{"formula": "monoclinic hafnium oxide", "sg": "#14", "case": "Sn-on-Hf substitution neighboring a F-on-O substitution, global-minimum configuration found for each charge state", "xc": "HSE06", "remark": "not checked against measurements", "variation in defect formation energy with Fermi level at the top of the valence band, charge state -1, isotropic volume change of -1.5% [meV]": 273, "variation in defect formation energy with Fermi level at the top of the valence band, charge state -1, isotropic volume change of +1.5% [meV]": -265, "change in defect formation energy at -2% biaxial strain in the (001) plane for charge state -1, with the Fermi level at the VBM [meV]": 389, "change in defect formation energy at +2% biaxial strain in the (001) plane for charge state -1, with the Fermi level at the VBM [meV]": -455, "ΔE^f (q = -1, EF = Ev, σ ∥ [100], ε = -1%) [meV]": 116, "ΔE^f (q = -1, EF = Ev, σ ∥ [100], ε = +1%) [meV]": -124}